Computed values

Formula, System, Functional, Remark, Relative energy of the final state (zero: separated neutral dangling bond and H₂O gas molecule) [eV]
"Si dangling bond with three O back-bonds near the nitrided SiO₂/Si₀.₇₅Ge₀.₂₅(110) interface, with the Si₀.₇₅Ge₀.₂₅ strained to Si", "6.1 Å into the amorphous SiO2 from interface 1, total charge 0, reaction: Si• + H2O → Si-OH + H", r2SCAN meta-GGA, "one path at one site in one model; the bonds that change differ from those named; only one step of a longer route, starting from an intermediate; the products have a lower arrangement; not checked against measurements", -0.67